With r2SCAN, we obtain for Cs3HgCd2F9 in P-3m1 an average volume of cesium atoms by Bader partitioning of 32.2 Å³, an average volume of mercury atoms by Bader partitioning of 17.5 Å³, an average volume of cadmium atoms by Bader partitioning of 13.9 Å³ and an average volume of fluorine atoms by Bader partitioning of 14.8 Å³.
Calculations on Hf2Co2Si in Cmmm with r2SCAN yield a volume dependence of the magnetic moment, ∂ln m/∂ln V of 3.97 and a hydrostatic bulk modulus of 131 GPa.